Computed values

At the r²SCAN level, monoclinic Rb3MgInSn3 [No. 11] (no spin) shows a heat of formation of -0.31 eV per atom.
At the r²SCAN level, Mn3IrSi [P213] shows a K0 of 146 GPa.
At the r²SCAN level, cubic Ba2La2NiAs4 [No. 227] shows an atomic volume of 31.2 Å3/atom.
According to r²SCAN+rVV10, monoclinic YAu3P2 [No. 8] has a crystallographic density Dx of 9.66 g cm⁻³, a cohesive energy of 4.35 eV per atom and a Fermi-level density of states of 0.234 per eV per atom.
According to r²SCAN, quasi-harmonic to first order, orthorhombic Mo4Co3Si5 [No. 38] has a direction-averaged linear expansion coefficient αL(300 K) computed with the r2SCAN functional of 7.9 ppm/K, a mean αL (r²SCAN, 300–1000 K) of 8.7 ppm/K, an average Grüneisen parameter at 300 K (r2SCAN) of 2.05 and an isochoric temperature derivative of pressure at 300 K from r2SCAN of 6.11 MPa/K.
According to HSE06, triclinic ScPS4 (scandium thiophosphate) [No. 2] has a calculated Eg of 2.73 eV.
At the r²SCAN level, Ba2MnAlN3 [P63mc] shows an atomic volume of 20.3 Å3/atom.
According to r²SCAN, monoclinic SrCa2BiN3 [No. 12] has an atomic volume of 21.8 Å3/atom.
At the r²SCAN+rVV10 level, tetragonal Cu2Hg2O5 [No. 84] (remark: the magnetic order is undecided) shows a largest local moment of 0.07 μB, a volume magnetization μ0M of 0.00 T, a magnitude of the spin polarization at the Fermi level of 30 % and an energy gain of the FM state over the most stable alternative spin configuration of 1 meV per magnetic atom.
At the r²SCAN level, orthorhombic Cu2AuSn (1 0 1) [No. 59] shows a work function of 4.40 eV.
According to r²SCAN, Ta2NiH3 [Fd-3m] has an elastic shear modulus of 63 GPa and an elastic modulus (E) of 170 GPa.
At the r²SCAN+rVV10 level, hexagonal TiGeSb2S6 (20-21) [No. 182] (remark: perhaps lowered by a distortion) shows a γ_surf of 0.23 J m-2.
According to r²SCAN, Y2BeAl2O7 [P-421m] has a crystallographic density Dx of 4.25 g cm⁻³, an energy above the lowest-energy combination of other phases of 92 meV atom⁻¹ and a cohesive energy of 6.70 eV per atom.
According to PBEsol+DMFT at 600 K with a fixed double counting, orthorhombic MnBe3 [No. 25] has a magnetic-ion PDOS normalized to the total DOS at the poorer DMFT gap edge (0 when the gap is absent or determined by a wide band) of 0.00 % and an average long-lived magnetic moment of the Mn atoms from DMFT of 1.13 μB.
According to r²SCAN, cubic FeIr [No. 221] has a K0 of 258 GPa.
At the r²SCAN level, trigonal La2MnAlSi2 (01-14) [No. 164] shows a γ_surf of 1.02 J m-2.
According to r²SCAN+rVV10, chalcopyrite-ordered Ga2SbAs (1 0 2) has a γ_surf of 0.75 J m-2.
At the r²SCAN+rVV10 level, orthorhombic BaMgTe2 (1 0 3) [No. 62] shows an E_vac − E_VBM of 4.81 eV.
At the DD-r²SCANH level, Ca2SiO4 [I-42d] shows a calculated Eg of 8.05 eV.
At the r²SCANh level, monoclinic Bi2Fe2O5(OH)2 [No. 9] shows a heat of formation of -1.34 eV per atom.
At the r²SCAN level, cubic Ba3Al2Ir2O12 [No. 224] shows a K0 of 171 GPa.
At the G₀W₀@r²SCAN level, S6O18 [R-3] shows a calculated G0W0+SOC direct band gap of 9.74 eV and a calculated difference between the direct and fundamental band gaps (G0W0+SOC) of 0.04 eV.
At the HSE06 level, AlSbO4 [P-421m] shows a calculated Eg of 3.72 eV.
At the HSE06 level, YCoO3 [Pnma] shows a net magnetization of 0.00 μ_B/atom.